First-principles data

We ran TM on Ba$_2$La$_2$O$_5$ (P4/mmm, no. 123) and found that its theoretical bandgap is 1.91 eV.
We ran HSE06+D3 on ε-tellurium(IV) iodide (ε$_{biax}$ = +1.2% in the (001) plane) (remark: doubtful: the step to a band edge, which was taken from another method's bands, may not hold here) and found that its theoretical lowest direct bandgap is 2.600 eV.
We ran HSE06 on TlFeCl6 (R-3) (spins parallel) and found that its magnetization M is 0.62 μ_B/atom.
When KNiRhCl$_6$ (P-31m, no. 162) is calculated with rev-vdW-DF2, the largest on-site spin moment is 1.249 μB.
We ran GGA-PBEsol on Ti$_2$TaMn$_3$ (P4/mmm, no. 123) and found that its volume is 13.1 Å^3/atom.
When LaNiSn$_2$ (Cmcm, no. 63) (ε$_{biax}$ = +1.6% in the (001) plane) is calculated with PBEsol+DMFT, the theoretical bandgap is 0.00 eV.
When C$_4$H$_{12}$Si (Pnma, no. 62) (under 2 GPa pressure) is calculated with r2SCAN+D4, the m$_e$* is 0.57 m_0.
We ran GGA-PBEsol on NbMo$_6$ (R-3m, no. 166) (ε$_{biax}$ = +2.4% in the (0001) plane) and found that its volume is 16.0 Å^3/atom.
When HgCd3S3Te (R3m) is calculated with PET-MAD-S 1.6 (machine-learned potential), the volume is 27.7 Å^3/atom.
When NbW$_2$AgAl$_5$ (C2, no. 5) is calculated with WC, the N(E) within ~0.2 eV of E$_F$ is 0.545 states/eV per atom.
When W$_3$Mo$_2$Ru$_3$ (Pm, no. 6) (under 15 GPa pressure) is calculated with r²SCAN, the volume is 14.5 Å^3/atom.
We ran r²SCAN on Co$_4$Ag$_3$ (R-3m, no. 166) and found that its ΔE$_f$ is 0.29 eV per atom.
When Al$_6$N$_3$As$_2$Bi (Cm, no. 8) is calculated with PET-MAD-S 1.6 (machine-learned potential), the K$_0$ is 84 GPa.
When Nb$_2$MnIn (P4/mmm, no. 123) is calculated with MACE-MPA-0 (machine-learned potential), the Voigt–Reuss–Hill shear modulus is 32.26 GPa, the aggregate Young's modulus Y (VRH) is 89.45 GPa, the elastic tensor component C$_{11}$ is 220.9 GPa, the elastic tensor component C$_{12}$ is 99.12 GPa, the elastic tensor component C$_{13}$ is 93.09 GPa and the elastic tensor component C$_{33}$ is 177.7 GPa.
We ran BEEF-vdW on VMn$_3$Te$_8$ (R-3m, no. 166) and found that its N(E) within ~0.4 eV of E$_F$ is 0.549 states/eV per atom, its spin polarization P close to the Fermi level is 27.34 % and its largest on-site spin moment is 3.149 μB.
We ran HSE06 on Ag$_4$Sn (C2/m, no. 12) (ε$_{biax}$ = +1.2% in the (100) plane) and found that its volume is 18.7 Å^3/atom.
When CuSn$_2$ (Fm-3m, no. 225) is calculated with GGA-PBEsol (remark: doubtful), the N(E) within ~0.2 eV of E$_F$ is 0.479 states/eV per atom and the mean Fermi speed is 10.95 10⁵ m/s.
We ran LDA on dimanganese nitride (Mn$_2$N) (P-31m, no. 162) (remark: doubtful: it includes the strain energy of another functional's geometry) and found that its ΔE$_f$ is -0.44 eV per atom.
When CoNi$_3$Mn$_2$ (P3m1, no. 156) is calculated with MACE-MPA-0 (machine-learned potential), the ΔE$_f$ is 0.01 eV per atom.
When Ag$_4$Cd$_2$Sn$_2$SOTe$_6$ (Cm, no. 8) is calculated with MACE-MPA-0 (machine-learned potential), the volume is 30.6 Å^3/atom.
When Ba$_5$V$_5$O$_{14}$ (P-3m1, no. 164) is calculated with r²SCAN, the volume is 14.5 Å^3/atom.
We ran OFR2 on V5Ni (P63/mmc) (on the lattice of Ta5Ni) (remark: doubtful) and found that its magnetization M is 0.07 μ_B/atom.
When B2 MnPd (Pm-3m) (-2% biaxial strain in the (111) plane) is calculated with r2SCAN+SOC (remark: not the ground state), the magnetization M is 2.26 μ_B/atom.
When Hf$_2$PtSi$_2$ (C2/m, no. 12) is calculated with GGA-PBEsol, the N(E) within ~0.2 eV of E$_F$ is 0.444 states/eV per atom, the Voigt–Reuss–Hill shear modulus is 74.32 GPa, the aggregate Young's modulus Y (VRH) is 196.2 GPa, the Poisson's ratio ν$_H$ in the Hill approximation is 0.320, the longitudinal sound speed in the polycrystalline material is 4.771 km s⁻¹ and the polycrystalline shear wave velocity is 2.456 km s⁻¹.
We ran rigid-ion Morse (force field) on CaTiGe$_2$O$_7$ (C2, no. 5) (ε$_{biax}$ = +0.5% in the (001) plane) and found that its strain energy is 0.393 meV per atom and its avg. in-plane stress (+ = tension) is 0.992 GPa.
When Ti2Cr6C4AsP3 (Cm) is calculated with SevenNet-0 (machine-learned potential), the volume is 11.3 Å^3/atom.
We ran vdW-DF-cx on Zr$_3$MoC$_4$ (R-3m, no. 166) and found that its N(E) within ~0.2 eV of E$_F$ is 0.258 states/eV per atom.
We ran GGA-PBEsol on Mn$_4$FeIr$_3$ (I4/mmm, no. 139) and found that its magnetization M is 1.84 μ_B/atom.
When Ga2Al4As3Sb3 (P3m1) is calculated with GGA-PBEsol, the volume is 26.0 Å^3/atom.
When Au2ZnIn3 (Pn-3m) is calculated with HSE12s, the theoretical bandgap is 0.00 eV.
When Ni5AuIn9 (P31m) is calculated with PET-OMat-S (machine-learned potential), the K$_0$ is 87 GPa.
When Sc$_2$HfNiCu$_2$Al$_3$ (Amm2, no. 38) (ε$_{biax}$ = +3.6% in the (001) plane) is calculated with r²SCAN, the lattice parameter a is 3.790 angstrom, the length of lattice vector b is 12.17 angstrom, the c-axis lattice parameter is 6.540 angstrom, the mass per unit volume is 5.891 g cm⁻³, the average distance from each atom to its closest neighbor is 2.581 angstrom and the d$_{min}$(Ni–first shell) is 2.482 angstrom.